[HSE06] TlNbO3 [P1]: calculated min. direct gap = 1.98 eV
[rev-vdW-DF2] Ti3HCl5 [Cm, no. 8]: calculated min. direct gap = 0.69 eV
[r2SCANh] AgInSeS [I212121, no. 24]: calculated min. direct gap = 1.25 eV, theoretical density = 5.30 g/cm^3, energy above the convex hull of competing phases = 3 meV per atom
[HSE06] BaSrS2 [R-3m, no. 166]: calculated min. direct gap = 3.52 eV, calculated band-gap energy (incl. SOC) = 3.16 eV
[HSE06] Ag3SbS3 [P212121]: calculated min. direct gap = 2.13 eV, calculated band-gap energy (incl. SOC) = 2.09 eV [experimental value: Ag3SbS3 (pyrargyrite, R3c): band gap 1.8 eV]
[HSE06] ZrTiN2S [P63mc, no. 186]: calculated min. direct gap = 1.92 eV, calculated band-gap energy (incl. SOC) = 0.86 eV, theoretical density = 5.01 g/cm^3, energy above the convex hull of competing phases = 70 meV per atom
[HSE06] MgSnSe2 [Pnma, no. 62]: calculated min. direct gap = 2.44 eV, calculated band-gap energy (incl. SOC) = 2.38 eV
[r2SCANh] Cu3VSe2S2 [Cmm2, no. 35]: calculated min. direct gap = 2.06 eV, calculated band-gap energy (incl. SOC) = 1.66 eV, theoretical density = 4.65 g/cm^3, energy above the convex hull of competing phases = -1 meV per atom
[r²SCAN] LiLuTe2 [P-3m1]: calculated min. direct gap = 2.36 eV
[HSE06] NaGaOS [Cmc21, no. 36]: calculated min. direct gap = 4.19 eV
[r²SCAN] Mg3WO6 [Pa-3, no. 205]: calculated min. direct gap = 4.07 eV
[HSE06] wurtzite-derived beryllium silicon nitride: calculated min. direct gap = 6.67 eV
[HSE06+D3] (NH4)2W3(S2)6S [P31m, no. 157]: calculated min. direct gap = 2.67 eV, calculated band-gap energy (incl. SOC) = 2.57 eV, theoretical density = 3.40 g/cm^3, energy above the convex hull of competing phases = 135 meV per atom
[HSE06] Sn2GeS6 [P-31m, no. 162]: calculated min. direct gap = 2.31 eV
[HSE06] Pb2MnO4 [P42/mbc, no. 135]: calculated min. direct gap = 1.84 eV
[HSE06] Mo2Sb2O11 [P-1, no. 2]: calculated min. direct gap = 2.67 eV